Calculated properties

Calculations on FeMn [P4/mmm] with r²SCAN yield an absorption cross section per unit volume of a small sphere in water from 400 to 700 nm of 9.8 μm²/μm³ and an absorption cross section per unit volume of a small sphere in water from 700 to 1350 nm of 3.7 μm²/μm³.
With r²SCAN, we obtain for MgSi [Cmcm] an absorption cross section per unit volume of a small sphere in water from 400 to 700 nm of 8.5 μm²/μm³ and an absorption cross section per unit volume of a small sphere in water from 700 to 1350 nm of 11 μm²/μm³.
With r²SCAN, we obtain for Ga₂Au₂MgCa [P3̄m1] an absorption cross section per unit volume of a small sphere in water from 400 to 700 nm of 21 μm²/μm³ and an absorption cross section per unit volume of a small sphere in water from 700 to 1350 nm of 3.7 μm²/μm³.
With r²SCAN, we obtain for Pt₂LaGe₂ [P2₁/m] an absorption cross section per unit volume of a small sphere in water from 400 to 700 nm of 21 μm²/μm³ and an absorption cross section per unit volume of a small sphere in water from 700 to 1350 nm of 6.5 μm²/μm³.
Calculations on EuCdO₂H₂Cl₂ [P3m1] with r²SCAN yield an absorption cross section per unit volume of a small sphere in water from 400 to 700 nm of 4.0 μm²/μm³ and an absorption cross section per unit volume of a small sphere in water from 700 to 1350 nm of 1.8 μm²/μm³.
Calculations on ZnTi₄C₃ [P6₃/mmc] with r²SCAN yield an absorption cross section per unit volume of a small sphere in water from 400 to 700 nm of 13 μm²/μm³ and an absorption cross section per unit volume of a small sphere in water from 700 to 1350 nm of 7.1 μm²/μm³.
Calculations on Co₄FeMn₃ [P4/mmm] with r²SCAN yield an absorption cross section per unit volume of a small sphere in water from 400 to 700 nm of 10 μm²/μm³ and an absorption cross section per unit volume of a small sphere in water from 700 to 1350 nm of 6.2 μm²/μm³.
With r²SCAN, we obtain for Zr4C3 [C2/m] an absorption cross section per unit volume of a small sphere in water from 400 to 700 nm of 14 μm²/μm³ and an absorption cross section per unit volume of a small sphere in water from 700 to 1350 nm of 6.8 μm²/μm³.
With r²SCAN, we obtain for AgPtCa₂ [Fm3̄m] an absorption cross section per unit volume of a small sphere in water from 400 to 700 nm of 31 μm²/μm³ and an absorption cross section per unit volume of a small sphere in water from 700 to 1350 nm of 6.6 μm²/μm³.
With r²SCAN, we obtain for NiSr₂SbN [P4/mmm] an absorption cross section per unit volume of a small sphere in water from 400 to 700 nm of 21 μm²/μm³ and an absorption cross section per unit volume of a small sphere in water from 700 to 1350 nm of 3.1 μm²/μm³.
With r²SCAN, we obtain for Bi₄Pd₂Ni [C2/m] an absorption cross section per unit volume of a small sphere in water from 400 to 700 nm of 14 μm²/μm³ and an absorption cross section per unit volume of a small sphere in water from 700 to 1350 nm of 3.1 μm²/μm³.
Calculations on Cd₃YbO₄ [Cmmm] with r²SCAN yield an absorption cross section per unit volume of a small sphere in water from 400 to 700 nm of 3.0 μm²/μm³ and an absorption cross section per unit volume of a small sphere in water from 700 to 1350 nm of 21 μm²/μm³.
Calculations on Sn₂PdLa₂ [C2/m] with r²SCAN yield an absorption cross section per unit volume of a small sphere in water from 400 to 700 nm of 16 μm²/μm³ and an absorption cross section per unit volume of a small sphere in water from 700 to 1350 nm of 5.6 μm²/μm³.
With r²SCAN, we obtain for Ti₆O [P3̄1c] an absorption cross section per unit volume of a small sphere in water from 400 to 700 nm of 12 μm²/μm³ and an absorption cross section per unit volume of a small sphere in water from 700 to 1350 nm of 4.0 μm²/μm³.
With r²SCAN, we obtain for Pd₉ZrMg₂ [P4/mmm] an absorption cross section per unit volume of a small sphere in water from 400 to 700 nm of 13 μm²/μm³ and an absorption cross section per unit volume of a small sphere in water from 700 to 1350 nm of 6.4 μm²/μm³.
With r²SCAN, we obtain for Ga₂Ca₃Ge₄ [C2/m] an absorption cross section per unit volume of a small sphere in water from 400 to 700 nm of 8.7 μm²/μm³ and an absorption cross section per unit volume of a small sphere in water from 700 to 1350 nm of 2.7 μm²/μm³.
With r²SCAN, we obtain for La2MgAu4Si3 [P-4m2] an absorption cross section per unit volume of a small sphere in water from 400 to 700 nm of 16 μm²/μm³ and an absorption cross section per unit volume of a small sphere in water from 700 to 1350 nm of 7.7 μm²/μm³.
Calculations on YRh4Al3 [R-3m] with r²SCAN yield an absorption cross section per unit volume of a small sphere in water from 400 to 700 nm of 17 μm²/μm³ and an absorption cross section per unit volume of a small sphere in water from 700 to 1350 nm of 4.9 μm²/μm³.
Calculations on LaY2Sb3 [Immm] with r2SCAN+rVV10 yield an absorption cross section per unit volume of a small sphere in water from 400 to 700 nm of 12 μm²/μm³ and an absorption cross section per unit volume of a small sphere in water from 700 to 1350 nm of 4.7 μm²/μm³.
With r²SCAN, we obtain for Al₃InSr₂ [Cm] an absorption cross section per unit volume of a small sphere in water from 400 to 700 nm of 11 μm²/μm³ and an absorption cross section per unit volume of a small sphere in water from 700 to 1350 nm of 3.7 μm²/μm³.
Calculations on Mg2HfZr [P4mm] with r²SCAN yield an absorption cross section per unit volume of a small sphere in water from 400 to 700 nm of 12 μm²/μm³ and an absorption cross section per unit volume of a small sphere in water from 700 to 1350 nm of 3.7 μm²/μm³.
Calculations on Cu₂Y₂Sb [P4/mbm] with r²SCAN yield an absorption cross section per unit volume of a small sphere in water from 400 to 700 nm of 16 μm²/μm³ and an absorption cross section per unit volume of a small sphere in water from 700 to 1350 nm of 5.2 μm²/μm³.
Calculations on AuNb₂C [R3̄m] with r²SCAN yield an absorption cross section per unit volume of a small sphere in water from 400 to 700 nm of 13 μm²/μm³ and an absorption cross section per unit volume of a small sphere in water from 700 to 1350 nm of 5.1 μm²/μm³.
With r2SCAN+rVV10, we obtain for Au₂Sr₃Sb₂ [C2/m] an absorption cross section per unit volume of a small sphere in water from 400 to 700 nm of 16 μm²/μm³ and an absorption cross section per unit volume of a small sphere in water from 700 to 1350 nm of 10 μm²/μm³.
With r²SCAN, we obtain for Mo₅W₂ [R3̄m] an absorption cross section per unit volume of a small sphere in water from 400 to 700 nm of 9.2 μm²/μm³ and an absorption cross section per unit volume of a small sphere in water from 700 to 1350 nm of 4.8 μm²/μm³.
Calculations on Zr2PI2 [P-3m1] with r2SCAN+rVV10 yield an absorption cross section per unit volume of a small sphere in water from 400 to 700 nm of 15 μm²/μm³ and an absorption cross section per unit volume of a small sphere in water from 700 to 1350 nm of 13 μm²/μm³.
With r²SCAN, we obtain for Au₄Sc₃Y [R3̄m] an absorption cross section per unit volume of a small sphere in water from 400 to 700 nm of 26 μm²/μm³ and an absorption cross section per unit volume of a small sphere in water from 700 to 1350 nm of 8.3 μm²/μm³.
Calculations on Ag₆Y₅La [Cmmm] with r²SCAN yield an absorption cross section per unit volume of a small sphere in water from 400 to 700 nm of 30 μm²/μm³ and an absorption cross section per unit volume of a small sphere in water from 700 to 1350 nm of 7.7 μm²/μm³.
Calculations on TiCuGaGe [P4/nmm] with r²SCAN yield an absorption cross section per unit volume of a small sphere in water from 400 to 700 nm of 13 μm²/μm³ and an absorption cross section per unit volume of a small sphere in water from 700 to 1350 nm of 6.5 μm²/μm³.
Calculations on Ta₃AsTe₃ [P6₃/m] with r²SCAN yield an absorption cross section per unit volume of a small sphere in water from 400 to 700 nm of 13 μm²/μm³ and an absorption cross section per unit volume of a small sphere in water from 700 to 1350 nm of 5.5 μm²/μm³.
Calculations on Pt₂PdSr₆ [P3̄1m] with r²SCAN yield an absorption cross section per unit volume of a small sphere in water from 400 to 700 nm of 39 μm²/μm³ and an absorption cross section per unit volume of a small sphere in water from 700 to 1350 nm of 8.0 μm²/μm³.
With r²SCAN, we obtain for PdIrMgY [F4̄3m] an absorption cross section per unit volume of a small sphere in water from 400 to 700 nm of 28 μm²/μm³ and an absorption cross section per unit volume of a small sphere in water from 700 to 1350 nm of 3.4 μm²/μm³.